First-principles data

With DFT-r2SCAN, we obtain for rhombohedral La3Ca5Se8 (space group R-3m) a net magnetic moment μ of 0.00 Bohr magnetons per atom.